Calculations on Ge4SSeTe2 (space group Pm) (Pm order with 17% unlike pairs) with MACE-MPA-0 (machine-learned potential) (remark: doubtful: it includes the strain energy of another functional's geometry) yield an energy relative to the Pm order with 33% unlike pairs of 1.455 meV/atom.

With PBE, we obtain for Al3Sc5N8 (space group P2/m) (ordered, space group Pm, 46% unlike pairs) an energy relative to the Pm order with 33% unlike pairs of 6.455 meV/atom.